GW (G₀W₀@PBE) run on monoclinic Ge₂SeTe [P2₁/m], +2.25% shear strain between [100] and [010] (remark: doubtful: the step to a band edge, which was taken from another method's bands, may not hold here) finished: theoretical E_g = 0.39 eV